{"compound": "CuCsC2", "space_group": "P42/mmc", "system": "neutral carbon-site vacancy, 32-atom supercell", "method": "N12-SX", "calculated width of the largest electronic gap close to EF [eV]": 2.362, "calculated occupied-unoccupied gap [eV]": 2.362, "net magnetic moment of the simulation cell (spin only) [μ_B]": 2}
{"compound": "hexagonal YGaO3", "space_group": "P63cm", "system": "Sc substituting for Y (site 1 of 2), 1 in 6", "method": "r2SCAN meta-GGA", "calculated width of the largest electronic gap close to EF [eV]": 3.687, "calculated occupied-unoccupied gap [eV]": 3.687}